Calculated properties

Within derived from VASP (r2SCAN) and from the RPA on formation and cohesion (on r2SCAN's orbitals), cubic NbN is found to have an excess of the RPA's formation energy over the functional's of 0.06 eV per atom.